Computed values

- Co₆NbTi (Fm3̄m, no. 225), vanadium at the Ti position, sublattice concentration 1/4: MACE-MPA-0 (machine-learned potential) ΔE_sub 0.36 eV
- Rh₂KP₂ (I4/mmm, no. 139): HSE06 (remark: doubtful: it includes the strain energy of another functional's geometry) formation energy per atom -0.88 eV atom⁻¹
- Sn₃AuSb (P2₁/c, no. 14), (001) slab, film thickness 17.8 Å: PBEsol+D3(BJ) (remark: doubtful) density of states within about 0.2 eV of the Fermi energy 0.448 states/eV per atom
- W2N3 (P63/mmc), C substituting for N (3-fold site), 1 in 24: HSE06 (remark: doubtful: it includes the strain energy of another functional's geometry) ΔE_sub 2.25 eV